Calculated properties

Calculations on InLaBaS₄ (P2₁/m) with r2SCAN+rVV10 yield a hole effective mass along b of 0.30 m_0, a hole effective mass mh* at 8° from [100] of 3.9 m_0 and a mh at 8° to the (001) plane normal of 4.9 m_0. Calculations on V₄O₃F₉ (P1) with r2SCAN+U yield an electron DOS effective mass of 6.7 m_0, an effective DOS Nc (T = 300 K) of 4.4e+20 cm⁻³, a ΔE to next CB (same spin) of 0.31 eV, an energy separation to the opposite-spin conduction band minimum of 0.53 eV, a hole eff. mass of 5.0 m_0 and a hole DOS effective mass of 6.8 m_0. With r2SCAN, we obtain for Er2Ni2In (Cmmm) a nearest-neighbour Ni–Ni distance of 2.40 angstrom, a minimum Er–Ni interatomic distance of 2.77 angstrom and a minimum Ni–In interatomic distance of 2.81 angstrom. Calculations on Nb₄ZrBa₃O₁₅ (P4bm) with r2SCAN shifted to the HSE06 gap yield a threshold energy for direct absorption of 1 per micrometer of 4.39 eV, a calculated excess of the optical onset over the energy gap of 0.68 eV, a threshold energy for direct absorption of 10 per micrometer of 4.82 eV, an optical absorption coefficient for vertical transitions at a wavelength of 589 nm of 0.00 per μm and a η_max of an ideal 0.5 μm thick solar cell (direct transitions only) of 0.0 %.